Relaxed structures from a DFT study of the gas-phase protolysis Sc(CH3O)Br2 + CH3OH → Sc(CH3O)2Br + HBr

They can include metastable forms and fragments. Learned potentials proposed many of the starting structures.

The reactants' complex (2 Br, 2 C, 7 H, 2 O and 1 Sc atoms, singlet), relaxed in ωB97X-D3(BJ):
14
pbc="F F F"
Sc -0.763 0.498 0.782
Br -2.382 -1.354 1.087
Br -0.142 1.944 2.71
C -0.857 1.862 -2.136
H -0.963 2.955 -2.023
H -1.733 1.48 -2.687
H 0.047 1.662 -2.736
O -0.759 1.247 -0.883
C 1.223 -2.06 0.804
H 0.71 -2.279 -0.141
H 2.291 -2.301 0.714
H 0.751 -2.638 1.611
O 1.066 -0.645 1.042
H 1.511 -0.371 1.857
